DFT results

LAK on r2SCAN geometries gives an O atom (bonded to 3 In and 1 Ga at 1.82 to 2.24 Å) in amorphous InGaZnO4 generated with a cooling rate of 270 K/ps (quenched, defect-free, sample ID 7) (remark: such values missed their lab check; a learned potential made the glass) a C_Q (e²qQ/h) of ¹⁷O of -2.50 MHz.